First-principles data

[DFT (r2SCAN)] Nb3CuAu2Zn6 (Cmmm): average volume per atom = 15.3 Å³/atom